First-principles data

We ran r²SCAN with HSE06 band edges on neodymium incorporated on the bismuth sublattice in Bi2CuSbO6 (space group P21/c) (in the growth limit that most favours this defect) (remark: further charges may be stable) and found that its defect formation energy E^f for a mid-gap Fermi level is -0.01 eV.
When a lithium self-interstitial in rhombohedral LiNbO3 (space group R3c) (in the growth limit that most favours this defect) is calculated with r²SCAN with HSE06 band edges (remark: further charges may be stable), the E_f(q = +1, E_F = E_VBM) is -3.17 eV.
We ran HSE06 on interstitial H in 2H-WSe2 (space group P63/mmc) and found that its total magnetic moment in charge state +1 is 0 μ_B and its total magnetic moment in charge state 0 is 1 μ_B.
When a self-trapped hole (STH) in Ge(SeO3)2 (space group P21/c) is calculated with r2SCAN, the energy gain upon self-trapping is 0.59 eV, the E_t − E_v is 1.62 eV, the strain energy of the distorted lattice is 1.03 eV and the hopping energy barrier E_hop is 0.20 eV.